We ran LAK on r2SCAN geometries on an O atom (neighbours Ga at 1.85 Å (which has 4 O), Ga at 1.96 Å (4 O), Zn at 2.00 Å (4 O); 2.29 Å from the defect) at an O vacancy (charge +2; the missing O was bonded to 1 In, 1 Ga and 1 Zn; nearest metals In at 1.9 Å, Zn at 2.0 Å, Ga at 2.5 Å, Ga at 3.1 Å and Ga at 3.3 Å) in amorphous InGaZnO4 (cooled at 270 K/ps) (remark: such values missed their lab check; a learned potential made the glass) and found that its nuclear quadrupole coupling constant C_Q of ¹⁷O is 3.27 MHz and its EFG asymmetry parameter η is 0.73.